Computed values

## GaCuGeSiAs₂P₂ [P1]
r²SCAN with the gap of HSE06, with independent particles results
highest principal refractive index at 1550 nm: 3.59

## SnPtSc [F4̄3m]
r²SCAN results
density: 9.18 g/cm³
energy above competing phases: -125 meV/atom
cohesive energy: 5.43 eV/atom
states at Fermi level: 0.87 per eV per atom